Computed values

compound	symmetry	method	result
Ba3Mn2V4O14F2	C2/m	r2SCAN+U	effective mass of electrons along the crystallographic b axis 3.0 m_e; me* at 11° from [10−1] 12 m_e; me* at 12° from [101] 22 m_e
GdLuO3	Pnma	r2SCAN	electron effective mass along [001] 37 m_e; me*[100] 49 m_e
FeO6V2	P42nm	r2SCAN+U	effective mass of electrons in the (001) plane 2.7 m_e; electron effective mass along [001] 5.8 m_e
C10H6Cu3N16O4	P21/c	r2SCAN+rVV10	me*[100] 27 m_e